[r2SCAN] Ba3Ga2Ge2 (0 1 0) [Immm], 7.5 Å thick film: mean distance to the nearest neighbour = 2.932 Å, distance between the film's outermost nuclei = 5.431 Å, shortest distance between two atoms = 2.525 Å
[r2SCAN] Mg2CuAl (1 1 0) [P4mm], 8.5 Å thick film: mean distance to the nearest neighbour = 2.649 Å, distance between the film's outermost nuclei = 6.747 Å, shortest distance between two atoms = 2.443 Å
[PBEsol] Ca2Rh2Sb (1 0 0) [C2/c], 14.4 Å thick film: mean distance to the nearest neighbour = 2.726 Å, distance between the film's outermost nuclei = 12.50 Å, shortest distance between two atoms = 2.543 Å
[HSE06+D3] InBiS [C2/m], free-standing 2D crystal, 2 layers thick: mean distance to the nearest neighbour = 2.656 Å, height between the outermost atoms = 8.820 Å, mean spacing of the layers = 5.725 Å
[r2SCAN] Mg2LaY2 (0 0 1) [Cmcm], 5.5 Å thick film: mean distance to the nearest neighbour = 3.276 Å, distance between the film's outermost nuclei = 3.442 Å, shortest distance between two atoms = 3.219 Å
[r2SCAN] Ti4N3 (1 0 0) [I4/mmm], 8.4 Å thick film: mean distance to the nearest neighbour = 2.036 Å, distance between the film's outermost nuclei = 6.530 Å, shortest distance between two atoms = 1.982 Å
[r2SCAN] Y8RuCu2 (1 0 0) [C2/m], 8.1 Å thick film: mean distance to the nearest neighbour = 2.734 Å, distance between the film's outermost nuclei = 6.535 Å, shortest distance between two atoms = 2.648 Å
[r2SCAN] ZrRuIn (0 1 0) [Cmcm], 11.8 Å thick film: mean distance to the nearest neighbour = 2.738 Å, distance between the film's outermost nuclei = 9.468 Å, shortest distance between two atoms = 2.689 Å
[r2SCAN] Ti2Sn (10-10) [P6_3/mmc], 16.3 Å thick film: mean distance to the nearest neighbour = 2.748 Å, distance between the film's outermost nuclei = 15.42 Å, shortest distance between two atoms = 2.695 Å
[r2SCAN] TaIr2Ga [I4/mmm], (100) surface, 4.0 Å film: mean distance to the nearest neighbour = 2.673 Å, distance between the film's outermost nuclei = 2.562 Å, shortest distance between two atoms = 2.634 Å
[HSE06] AuInTe2 (0 0 1) [I-42m], 13.8 Å thick film: mean distance to the nearest neighbour = 2.645 Å, distance between the film's outermost nuclei = 11.12 Å, shortest distance between two atoms = 2.569 Å
[PBEsol] Th2NSbO, film, in (100) orientation,, around 10 angstroms thick, outermost thorium swapped out for hafnium: mean distance to the nearest neighbour = 2.360 Å, height between the outermost atoms = 7.820 Å, distance from a replaced site to the nearest atom of the rest of the film = 1.972 Å
[r2SCAN] WRhPt [I4mm], (100) surface, 5.5 Å film: mean distance to the nearest neighbour = 2.575 Å, distance between the film's outermost nuclei = 3.914 Å, shortest distance between two atoms = 2.521 Å
[r2SCAN] D011 NiAl3 (0 0 1), 7.2 Å thick film: mean distance to the nearest neighbour = 2.330 Å, distance between the film's outermost nuclei = 5.133 Å, shortest distance between two atoms = 2.252 Å
[r2SCAN] AuCu3Sn2Bi2 (11-20) [P3m1], 6.4 Å thick film: mean distance to the nearest neighbour = 2.635 Å, distance between the film's outermost nuclei = 4.779 Å, shortest distance between two atoms = 2.493 Å
[r2SCAN] PtCuAl3 (11-20) [P3m1], 8.4 Å thick film: mean distance to the nearest neighbour = 2.480 Å, distance between the film's outermost nuclei = 6.454 Å, shortest distance between two atoms = 2.443 Å
[r2SCAN] Hf6SnC (11-20) [R-3], 12.7 Å thick film: mean distance to the nearest neighbour = 2.316 Å, distance between the film's outermost nuclei = 11.69 Å, shortest distance between two atoms = 2.100 Å
[r2SCAN] CV2 (0 0 1) [Pbcn], 7.5 Å thick film: mean distance to the nearest neighbour = 1.974 Å, distance between the film's outermost nuclei = 5.990 Å, shortest distance between two atoms = 1.948 Å
[r2SCAN] Ta2Ru3Al (1 0 1) [P4/mmm], 11.8 Å thick film: mean distance to the nearest neighbour = 2.574 Å, distance between the film's outermost nuclei = 10.71 Å, shortest distance between two atoms = 2.432 Å
[r2SCAN] Ni5Si (10-10) [P-62m], 14.7 Å thick film: mean distance to the nearest neighbour = 2.402 Å, distance between the film's outermost nuclei = 13.32 Å, shortest distance between two atoms = 2.352 Å
[PBEsol] CoNiGeSi (1 1 0) [Pmm2], 6.7 Å thick film: mean distance to the nearest neighbour = 2.322 Å, distance between the film's outermost nuclei = 4.671 Å, shortest distance between two atoms = 2.282 Å
[r2SCAN] Cu2O [Cmcm], (100) surface, 3.7 Å film: mean distance to the nearest neighbour = 1.805 Å, distance between the film's outermost nuclei = 2.958 Å, shortest distance between two atoms = 1.790 Å
[r2SCAN] AuCu2 [I4/mmm], (110) surface, 8.6 Å film: mean distance to the nearest neighbour = 2.523 Å, distance between the film's outermost nuclei = 6.574 Å, shortest distance between two atoms = 2.461 Å
[PBEsol] D022 VAl3 (1 0 0), 3.7 Å thick film: mean distance to the nearest neighbour = 2.632 Å, distance between the film's outermost nuclei = 1.917 Å, shortest distance between two atoms = 2.582 Å